First-principles data

Q: What does HSE06+SOC give for electrons in Ag₂Ga₂TeSe₃ in C2, no. 5?
A: The max. power factor/τ (T = 300 K) is 1.3 ×10¹⁰ W/(m K² s), the max. power factor/τ (T = 600 K) is 3.6 ×10¹⁰ W/(m K² s) and the max. power factor/τ (T = 900 K) is 6.5 ×10¹⁰ W/(m K² s).

Q: What does r2SCAN+U give for Y2NiCoO6 in P21/c (at 300 K)?
A: The lattice contribution to the thermal conductivity parallel to a is 7.2 W/m-K, the lattice contribution to the b-axis thermal conductivity is 6.9 W/m-K and the lattice thermal conductivity along the c axis is 8.0 W/m-K.

Task: estimate the DFT (r2SCAN) result for Zr2Cu in I4/mmm.
Answer: energy below which phonons contribute half of the electrical resistivity at 77 K 8.0 meV

Q: What does r2SCAN+U and HSE06 give for BaSrMn₂O₅ in P4/mmm, no. 123?
A: The frequency ω of the strongest infrared-active mode is 329 cm-1, the intensity of the strongest infrared line is 4322 km/mol, the total infrared intensity is 9538 km/mol and the maximum polar-mode LO frequency ω_LO is 703 cm-1.

Task: estimate the DFT (r2SCAN) result for Li₆GeBr₈ in Fm3̄m, no. 225.
Answer: vibrational free energy at 50 K 23 meV atom⁻¹, vibrational free energy at 100 K 18 meV atom⁻¹, vibrational free energy at 200 K -7 meV atom⁻¹, vibrational free energy at 298 K -44 meV atom⁻¹, vibrational free energy at 600 K -199 meV atom⁻¹ and vibrational free energy at 1000 K -464 meV atom⁻¹

Task: estimate the hybrid DFT (HSE06) result for CaPO₃F·2H₂O in P1̄, no. 2.
Answer: ε_∞ 2.30, refractive index n 1.52, double refraction 0.041, sub-bandgap reflectance 0.042 and electronic polarizability α_e 8.56 Å³ per formula unit

Q: What does DFT (r2SCAN) give for La2Rh2Ga in Cmce?
A: The resistivity ρ_a at room temperature is 140 micro-ohm cm, the 300 K resistivity in the b direction is 220 micro-ohm cm and the ρ_c(300 K) is 140 micro-ohm cm.

Q: What does DFT (r2SCAN) give for monoclinic Sm₂MoO₆ (for T = 600 K)?
A: The frequency at 50% cumulative lattice thermal conductivity is 52 cm-1 and the frequency at 90% cumulative lattice thermal conductivity is 256 cm-1.

Q: What does r2SCAN+rVV10 give for ordered Ga₀.₂₅Al₀.₇₅Sb in P4̄3m, no. 215 (for T = 600 K)?
A: The 3rd-order/2nd-order force ratio in percent for thermal displacements with classical statistics is 24, the % of heat-carrying phonon scattering from 4ph processes is 28 and the coherences' conductivity κ_C as a percentage of total lattice thermal conductivity is 1.

Task: estimate the DFT (r2SCAN) result for NaAlP₂S₆ in Fdd2, no. 43 (for T = 300 K).
Answer: lattice contribution to the thermal conductivity 1.9 W/m-K, isotopically pure lattice thermal conductivity 1.9 W/m-K, lattice thermal conductivity κ_L for 100 nm grains 1.4 W/m-K, phonon thermal diffusivity D_ph 1.3 mm²/s, C_V 1.48 MJ/(m³ K) and heat-capacity-weighted relative anharmonic linewidth (% of phonon frequency) 2.5

Q: What does DFT (r2SCAN) give for KBa3NbO6 in R-3c (at 600 K)?
A: The frequency at 50% cumulative lattice thermal conductivity is 44 cm-1 and the frequency at 90% cumulative lattice thermal conductivity is 188 cm-1.

Q: What does DFT (r2SCAN) give for YScCF₂ in P3m1, no. 156?
A: The maximum polar-mode LO frequency ω_LO is 628 cm-1.

Task: estimate the r2SCAN+rVV10 result for SrYAgSe₃ in P2₁/m, no. 11.
Answer: gravimetric heat capacity at constant volume (298 K) 0.278 J/g·K

Q: What does HSE06+SOC give for SrCaSn in Pnma?
A: The thermoelectric power of the undoped crystal parallel to the c axis at room temperature is -512 μV K⁻¹, the thermoelectric power of the undoped crystal parallel to the c axis at 600 K is -451 μV K⁻¹ and the thermoelectric power of the undoped crystal parallel to the c axis at 900 K is -413 μV K⁻¹.

Task: estimate the DFT (r2SCAN) result for ordered Ba₀.₇₅Ca₀.₂₅F₂ in I4/mmm, no. 139.
Answer: gravimetric heat capacity at constant volume (298 K) 0.456 J/g·K

Q: What does HSE06+SOC give for holes in Sr2SnF8 in C2/m?
A: The thermoelectric power at 900 K and a carrier density of 1e+18 cm⁻³ is 814 μV K⁻¹, the thermoelectric power at 900 K and a carrier density of 1e+19 cm⁻³ is 615 μV K⁻¹, the thermoelectric power at 900 K and a carrier density of 1e+20 cm⁻³ is 417 μV K⁻¹ and the thermoelectric power at 900 K and a carrier density of 1e+21 cm⁻³ is 220 μV K⁻¹.

Task: estimate the r2SCAN+U result for BiCo₂BP₂O₁₀ in P2₁/m, no. 11.
Answer: 1D u_rms(Bi) at 298 K 0.075 Å, 1D u_rms(Co) at 298 K 0.075 Å, 1D u_rms(B) at 298 K 0.070 Å, 1D u_rms(P) at 298 K 0.063 Å and 1D u_rms(O) at 298 K 0.084 Å

Q: What does HSE06+SOC give for holes in ordered ZnSe₀.₈₇₅S₀.₁₂₅ in F4̄3m, no. 216?
A: The thermoelectric power at 600 K and a carrier density of 1e+18 cm⁻³ is 600 μV K⁻¹, the thermoelectric power at 600 K and a carrier density of 1e+19 cm⁻³ is 403 μV K⁻¹, the thermoelectric power at 600 K and a carrier density of 1e+20 cm⁻³ is 217 μV K⁻¹ and the thermoelectric power at 600 K and a carrier density of 1e+21 cm⁻³ is 86 μV K⁻¹.

Task: estimate the HSE06+SOC result for electrons in Hf2Pt2AlSb in I-42d.
Answer: thermoelectric power at room temperature and a carrier density of 1e+18 cm⁻³ -484 μV K⁻¹, thermoelectric power at room temperature and a carrier density of 1e+19 cm⁻³ -293 μV K⁻¹, thermoelectric power at room temperature and a carrier density of 1e+20 cm⁻³ -153 μV K⁻¹ and thermoelectric power at room temperature and a carrier density of 1e+21 cm⁻³ -49 μV K⁻¹

Q: What does DFT (r2SCAN) give for SrBe13 in Fm-3c?
A: The superconducting T_c for a Coulomb pseudopotential of 0.10 is 0.00 K and the superconducting T_c for a Coulomb pseudopotential of 0.16 is 0.00 K.

Task: estimate the DFT (r2SCAN) result for SmNiIn in P-62m.
Answer: average vibrational frequency of the samarium atoms 94 cm-1, average vibrational frequency of the nickel atoms 128 cm-1 and average vibrational frequency of the indium atoms 114 cm-1

Q: What does HSE06+SOC give for holes in BaAu₂GeSeS₃ in P1, no. 1?
A: The thermoelectric power at 900 K and a carrier density of 1e+18 cm⁻³ is 559 μV K⁻¹, the thermoelectric power at 900 K and a carrier density of 1e+19 cm⁻³ is 362 μV K⁻¹ and the thermoelectric power at 900 K and a carrier density of 1e+20 cm⁻³ is 175 μV K⁻¹.

Task: estimate the HSE06+SOC result for holes in SrSiN₂ in P2₁/c, no. 14.
Answer: maximum PF/τ at room temperature with a Seebeck coefficient of at least 100 μV/K in magnitude 10 ×10¹⁰ W/(m K² s)

Q: What does r2SCAN+U give for Cu2Mn3O8 in C2/m?
A: The 1D u_rms(Cu) at 298 K is 0.071 Å, the 1D u_rms(Mn) at 298 K is 0.057 Å and the 1D u_rms(O) at 298 K is 0.070 Å.